First-principles data

r2SCAN+rVV10 gives AlZnBS4 [I-4, tetragonal] a formation energy of -0.90 eV per atom.